| formula | case | theory | remark | intrinsic coercive field from the path's steepest slope (forward) [MV/cm] | intrinsic coercive field from the path's steepest slope (backward) [MV/cm] |
|---|---|---|---|---|---|
| Hf0.5Zr0.5O2:Y (Pca2₁, 6.25% cation-site substitution, 1.56% of O sites vacant for charge balance) | (111)-oriented film at +3% epitaxial strain, biaxial, one Hf15Zr15Y2O63 special quasirandom structure, uniform switching through the Pbcm phase, oxygen ions passing through the cation planes | PBEsol | the same calculation in r2SCAN+rVV10 missed its lab check; real films switch at far lower fields | 19.0 | 17.6 |
| w-Al0.75Sc0.25N with 12.5% Zr and 4.17% compensating vacancies on the cation sublattice | 0 GPa, one Al28Sc12Zr6N48 quasirandom supercell, spatially uniform +P to −P switching through P6_3/mmc | r2SCAN+rVV10 | this method missed its lab check; real films switch at far lower fields | 10.2 | 8.8 |
| Hf0.5Zr0.5O2 (polar orthorhombic, No. 29) doped with Ca and W on 6.25% and 6.25% of the cation sites respectively | zero stress, single Hf14Zr14Ca2W2O64 SQS, homogeneous polarization switching via the tetragonal phase | r2SCAN | the same calculation in r2SCAN+rVV10 missed its lab check; real films switch at far lower fields | 7.3 | 7.0 |
| wurtzite AlN with Hf on 4.17% of the cation sites and C on 4.17% of the anion sites | stress-free, one quasi-random Al46Hf2C2N46 cell, uniform polarization reversal through the layered hexagonal structure | r2SCAN+rVV10 | this method missed its lab check; real films switch at far lower fields | 28.4 | 26.9 |
| ZrO2:Sr (Pca2₁, 3.12% cation-site substitution, 1.56% of O sites vacant for charge balance) | (111)-oriented film at -3% epitaxial strain, biaxial, one Zr31SrO63 special quasirandom structure, uniform switching through the Pbcm phase, oxygen ions passing through the cation planes | LDA | the same calculation in r2SCAN+rVV10 missed its lab check; real films switch at far lower fields | 13.3 | 17.3 |
| polar orthorhombic (Pca21) HfO2 with Mg on 3.12% of the cation sites and compensating vacancies on 1.56% of the O sites | (001) film at 0% biaxial strain, one quasi-random Hf31MgO63 cell, uniform polarization reversal through the tetragonal structure | LDA | the same calculation in r2SCAN+rVV10 missed its lab check; the tetragonal structure is distorted; real films switch at far lower fields | 16.6 | 15.6 |
| polar orthorhombic (Pca21) Hf0.5Zr0.5O2 | (001)-oriented film at 0% epitaxial strain, biaxial, one Hf16Zr16O64 special quasirandom structure, uniform switching through the Pbcm phase, oxygen ions passing through the cation planes | r2SCAN | the same calculation in r2SCAN+rVV10 missed its lab check; real films switch at far lower fields | 16.7 | 16.7 |
| polar orthorhombic (Pca21) ZrO2 with Ti on 6.25% of the cation sites | film orientation (111), biaxial strain -2%, one Zr30Ti2O64 SQS, switching path: uniform, polar ↔ spacer layer swap | r2SCAN | the same calculation in r2SCAN+rVV10 missed its lab check; real films switch at far lower fields | 7.2 | 7.1 |
| polar orthorhombic (Pca21) Hf0.5Zr0.5O2 with Ca on 3.12% of the cation sites and compensating vacancies on 1.56% of the O sites | (111) film at -2% biaxial strain, one quasi-random Zr16Hf15CaO63 cell, uniform polarization reversal through the tetragonal structure | r2SCAN | the same calculation in r2SCAN+rVV10 missed its lab check; the tetragonal structure is distorted; real films switch at far lower fields | 8.6 | 7.1 |
| wurtzite Ga0.75Sc0.25N doped with 2.08% In on the cation sites | 0 GPa, one Ga35Sc12InN48 quasirandom supercell, spatially uniform +P to −P switching through P6_3/mmc | PBEsol | the same calculation in r2SCAN+rVV10 missed its lab check; real films switch at far lower fields | 23.6 | 23.5 |
| HfO2:Sr (Pca2₁, 3.12% cation-site substitution, 1.56% of O sites vacant for charge balance) | zero stress, single Hf31SrO63 SQS, homogeneous polarization switching via the tetragonal phase | r2SCAN+rVV10 | this method missed its lab check; real films switch at far lower fields | 15.9 | 12.0 |
| wurtzite Al0.67Sc0.33N with Zn on 18.8% of the cation sites and compensating vacancies on 6.25% of the N sites | stress-free, one quasi-random Al23Sc16Zn9N45 cell, uniform polarization reversal through the layered hexagonal structure | r2SCAN | the same calculation in r2SCAN+rVV10 missed its lab check; real films switch at far lower fields | 13.9 | 9.8 |